Simulation summary

* calcite-type InBO$_3$: DFT-r2SCAN calculated widest DOS gap near the Fermi level E$_F$ 3.580 eV, calculated occupied-unoccupied gap 3.580 eV; vs experiment: band gap 5.3 eV (calcite type, powder)
* SrTiO3 in Pm: DFT-HSE06 calculated widest DOS gap near the Fermi level E$_F$ 3.301 eV, calculated occupied-unoccupied gap 3.301 eV; vs experiment: SrTiO3 (cubic perovskite, Pm-3m): band gap 3.2 eV
* α-MgSO$_4$: DFT-r2SCAN calculated widest DOS gap near the Fermi level E$_F$ 6.651 eV, calculated occupied-unoccupied gap 6.651 eV
* TiSi$_5$C$_6$ in P3m1: DFT-PBE calculated widest DOS gap near the Fermi level E$_F$ 0.909 eV, calculated occupied-unoccupied gap 0.909 eV
* In$_2$Ga$_2$Se$_3$Te in P3m1: rSCAN calculated widest DOS gap near the Fermi level E$_F$ 0.616 eV, calculated occupied-unoccupied gap 0.616 eV
* Cu$_3$In$_2$AlO$_6$ in C2/m, neutral oxygen vacancy (next to 2 Al, 1 Cu and 1 In), supercell of 36 atoms: r2SCAN+D3(BJ) calculated widest DOS gap near the Fermi level E$_F$ 1.339 eV, calculated occupied-unoccupied gap 1.339 eV
* HgCd$_2$S$_2$Se in P3m1: HSE06+D3(BJ) calculated widest DOS gap near the Fermi level E$_F$ 0.853 eV, calculated occupied-unoccupied gap 0.853 eV
* ScInN$_2$ in P2/m: DFT-HSE06 calculated widest DOS gap near the Fermi level E$_F$ 2.753 eV, calculated occupied-unoccupied gap 2.753 eV
* BaB$_2$S$_4$ in Cc, neutral boron self-interstitial, supercell of 28 atoms: DFT-PBE calculated widest DOS gap near the Fermi level E$_F$ 0.918 eV, calculated occupied-unoccupied gap 0.636 eV
* Ca$_2$Mg$_4$AsN$_3$ in Cm: HSEsol calculated widest DOS gap near the Fermi level E$_F$ 0.701 eV, calculated occupied-unoccupied gap 0.701 eV
* Fe$_2$Se$_3$O$_9$ in P6$_3$/m, neutral oxygen self-interstitial, supercell of 28 atoms: DFT-HSE06 (remark: not the ground state) calculated widest DOS gap near the Fermi level E$_F$ 2.824 eV, calculated occupied-unoccupied gap 2.824 eV, net spin magnetization integrated over the cell 20 μ_B, maximum atom-resolved spin moment 4.222 μ_B
* CdHg$_4$S$_5$ in I$\bar{4}$m2, neutral sulfur vacancy (site 3 of 3), supercell of 30 atoms: DFT (LDA) calculated widest DOS gap near the Fermi level E$_F$ 0.825 eV, calculated occupied-unoccupied gap 0.825 eV
* SnGe$_2$N$_4$ in Imma, carbon-on-nitrogen substitution (next to 3 Ge and 1 Sn), x_C = 6.25%: HSE06+D3(BJ) calculated widest DOS gap near the Fermi level E$_F$ 0.943 eV, calculated occupied-unoccupied gap 0.000 eV, net spin magnetization integrated over the cell 1 μ_B, maximum atom-resolved spin moment 0.308 μ_B
* Pb2TiHfO6 in Pmm2: HSE03 calculated widest DOS gap near the Fermi level E$_F$ 3.270 eV, calculated occupied-unoccupied gap 3.270 eV
* Cd$_4$Se$_3$Te in Pmm2, aluminum-on-cadmium substitution (next to 4 Se), x_Al = 25%: WC (remark: doubtful) calculated widest DOS gap near the Fermi level E$_F$ 0.253 eV
* 2H-SiGe: r2SCAN+rVV10 calculated widest DOS gap near the Fermi level E$_F$ 0.619 eV, calculated occupied-unoccupied gap 0.619 eV; vs experiment: Si0.5Ge0.5 (alloy, amorphous): optical gap 1.45 eV (film, hydrogenated a-Si,Ge:H, about 50 at.% Ge, glow discharge, Tauc plot)
* TiSiC$_2$ in P3m1, boron-on-carbon substitution (next to 3 Si and 1 Ti), x_B = 6.25%: DFT-PBE (remark: doubtful) calculated widest DOS gap near the Fermi level E$_F$ 0.235 eV
* Li$_2$HfO$_3$ in C2/m: WC calculated widest DOS gap near the Fermi level E$_F$ 4.098 eV, calculated occupied-unoccupied gap 4.098 eV
* Cs$_2$SrV$_4$O$_{12}$ in P4/mmm, neutral vanadium vacancy, supercell of 38 atoms: DFT-PBE calculated widest DOS gap near the Fermi level E$_F$ 1.228 eV, calculated occupied-unoccupied gap 0.000 eV
* SiO$_2$ in P2$_1$, neutral silicon vacancy (site 1 of 2), supercell of 36 atoms: DFT-HSE06 calculated widest DOS gap near the Fermi level E$_F$ 3.138 eV, calculated occupied-unoccupied gap 2.949 eV, net spin magnetization integrated over the cell 4 μ_B, maximum atom-resolved spin moment 0.826 μ_B; vs experiment: undoped SiO2 (quartz, P3121): band gap 9.0 eV (approximate)
* Li2TaNbS6 in Pmc21, W substituting for Ta, 1 in 4: DFT-PBE calculated widest DOS gap near the Fermi level E$_F$ 0.418 eV, calculated occupied-unoccupied gap 0.000 eV
* Sr$_6$GaN$_5$ in P6$_3$/mcm, carbon-on-nitrogen substitution (3-fold site), 1 of 10 replaced: DFT-HSE06 calculated widest DOS gap near the Fermi level E$_F$ 1.149 eV, calculated occupied-unoccupied gap 1.149 eV, net spin magnetization integrated over the cell 1 μ_B, maximum atom-resolved spin moment 0.352 μ_B
* tetragonal PbTiO$_3$, niobium-on-titanium substitution, +2% (001) epitaxial strain, dopant fraction 1/8: HSEsol calculated widest DOS gap near the Fermi level E$_F$ 2.573 eV, calculated occupied-unoccupied gap 0.000 eV
* Mg$_4$SnSiO$_8$ in F$\bar{4}$3m, neutral hydrogen interstitial, supercell of 28 atoms: DFT-PBE calculated widest DOS gap near the Fermi level E$_F$ 2.727 eV, calculated occupied-unoccupied gap 0.000 eV